Simulation summary

* PaNiGa (F-43m): HSE06 calculated electronic band gap 0.30 eV
* KLuS2 (potassium lutetium sulfide) (R-3m): PBE density ρ 4.60 g/cm3, E_compound − E_competing phases -186 meV/atom, cohesive energy (E_coh) 4.65 eV atom⁻¹
* PdRh2TiTe6 (P-31c), no spin: r2SCAN density ρ 7.64 g/cm3, cohesive energy (E_coh) 3.84 eV atom⁻¹, DOS at the Fermi level 0.784 per eV per atom
* SrMnN (P4/nmm): r2SCAN ΔH_f -0.49 eV atom⁻¹
* SmIr2P2 (P3_121): r2SCAN mean atomic volume 18.1 Å3/atom
* AgCuS (silver copper sulfide) (Pnma): r2SCAN ΔH_f -0.18 eV atom⁻¹
* Eu3(PO4)2 (europium(II) phosphate) (R-3m): r2SCAN net magnetic moment μ 1.62 Bohr magnetons per atom
* GdO(OH) (gadolinium oxyhydroxide) (P6_3mc): r2SCAN+rVV10 mean atomic volume 11.0 Å3/atom
* LuPdTl (P-62m): r2SCAN net magnetic moment μ 0.00 Bohr magnetons per atom
* CsSnI3 (cesium tin iodide) (Pnma): HSE06 calculated lowest direct bandgap 1.13 eV, bandgap calculated with spin–orbit coupling (SOC) 0.75 eV
* ReO2 (Pbcn): r2SCAN net magnetic moment μ 0.00 Bohr magnetons per atom
* CsAlTiO4 (C2/m): r2SCAN+rVV10 calculated electronic band gap 4.65 eV
* Sr2SiP4 (I-42d): PBEsol ΔH_f -0.78 eV atom⁻¹
* CsAuCl2 (R-3m), no spin: r2SCAN+rVV10 mean atomic volume 33.1 Å3/atom
* AgAs2O6 (C2/c): r2SCAN mean atomic volume 11.1 Å3/atom
* LiNiCuSn (F-43m): r2SCAN calculated electronic band gap 0.00 eV